Formula	Theory	Remark	Jump rate per path along the easiest diffusion direction at 25 °C [s⁻¹]	Jump rate per path along the easiest diffusion direction at 100 °C [s⁻¹]	Jump rate per path along the easiest diffusion direction at 250 °C [s⁻¹]
Mo_1 on Cu(110)	transition-state theory on RPBE with r2SCAN+rVV10's prefactor	the same calculation in r2SCAN+rVV10 missed its lab check on barriers; the adatom is metastable, as it's lower once it enters or rearranges the surface; functionals disagree on its spin	3.8e+09	1.3e+10	5e+10